Computed values

Aluminum-site silicon paired with aluminum-site titanium in w-AlN (charge +1, spin 1/2, about C1 symmetry, nucleus: Al with 4 N at 1.86 to 1.95 Å, 3.15 Å from the atom with the most spin) was studied in PBEsol on HSE06 geometries, where its quadrupole coupling eQVzz/h of ²⁷Al equals 4.58 MHz and its net spin on the atom (in its Voronoi cell) equals 0.005 electrons. initially clean W(100) after adsorption of 1.3 F atoms per nm² (0.80 nm² slab cell) was studied in r²SCAN+rVV10 (remark: r2SCAN+rVV10's magnetism here may be an artefact), where its mean Bader charge before the modification (surface W bonded to 1 F of the added atoms) equals -0.11 e, its mean Bader charge after the modification (surface W bonded to 1 F of the added atoms) equals 0.51 e, its mean length of the intact back bonds to W before the modification (surface W bonded to 1 F of the added atoms) equals 2.730 Å and its mean length of the intact back bonds to W after the modification (surface W bonded to 1 F of the added atoms) equals 2.781 Å. an MFM capacitor at 0 V (ferroelectric: tetragonal P4mm PbTiO$_{3}$ (001), both electrodes: Pt (001)) (17 cation planes thick, ending in TiO2, fcc Pt strained to fit the film, abrupt single-domain model, with Al in place of all the outermost cations at its top interface, polarized toward the top interface, reached by spontaneous reversal from the opposite polarity) was studied in r²SCAN+rVV10 (remark: not checked against measurements; carriers spilled into the film in r2SCAN+rVV10, so barriers and fields reflect a pinned band edge, not the interface), where its out-of-plane zero-field polarization of the structure in the film's middle equals 76.8 μC/cm² and its electric displacement field in the film's middle equals 75.3 μC/cm². An O atom (bonded to 3 Ga at 1.89 to 1.96 Å) (the lower in coupling of 2 such) in amorphous oxide of Ga and Zn in the atomic ratio 5:1 (defect-free quenched configuration #4) was studied in HSE06 on r²SCAN geometries (remark: such values missed their lab check; a learned potential made the glass), where its quadrupole coupling C_Q of ¹⁷O equals 4.18 MHz. the gas-phase protolysis PtF6 + CH3C(O)OH → Pt(CH3C(O)O)F5 + HF was studied in ωB97M-V//ωB97X-D3(BJ) (remark: this method missed its lab check on transition metals' reaction enthalpies; strong spin-orbit coupling is left out), where its reaction enthalpy at 298 K equals -119.4 kJ/mol, its Gibbs energy of reaction at 100 °C and 1 bar equals -117.1 kJ/mol, its Gibbs energy of reaction at 200 °C and 1 bar equals -116.5 kJ/mol, its Gibbs energy of reaction at 300 °C and 1 bar equals -116.2 kJ/mol and its Gibbs energy of reaction at 400 °C and 1 bar equals -115.9 kJ/mol. thermal ALD of CuAl2 on Al/Cu-terminated θ-CuAl2(101) from [Cu(Me-amd)]2, then AlI3, then H2 (doses: 10 Pa for 2 s then 100 Pa for 10 s then 100 Pa for 10 s, with 5 s purges, Me-amd: N,N'-dimethylacetamidinate) was studied in a mean-field microkinetic model on r²SCAN+rVV10//rev-vdW-DF2 (worse than guessing on published processes) (remark: this model missed its lab check; growth from the precursor alone may be false; the precursor already loosens a ligand as it lands; the model has no sink for the precursor's carbon, so any that stays limits growth; saturation is unsure, as dense layers rebuild the surface; self-limited growth, off the film's composition, with solid AlN favoured), where its net Al growth per cycle (400 °C) equals 0.00 atoms/nm² and its net Cu growth per cycle (400 °C) equals 0.25 atoms/nm². the reactant complex of the gas-phase protolysis Ru(acac)2(CO)2 + N2H4 → Ru(NH2NH)(acac)(CO)2 + Hacac (singlet; Hacac: acetylacetone (enol), acac: acetylacetonate) was studied in PBE0-D3(BJ)//ωB97X-D3(BJ) (remark: not checked against measurements), where its enthalpy at 298 K relative to the separated reactants equals -32.9 kJ/mol. Within B3LYP-D4/C-PCM, the intermediate in the aqueous cleavage of the Si-O bond of SiH(CH3)2-OSiH3 (a cluster model of a silylated oxide or low-k film) by OH⁻ (3 further explicit waters, etchant at 1 mol/L, associative path; at this point: adduct) is found to have a Si-O distance (bond to the leaving group) of 1.932 Å.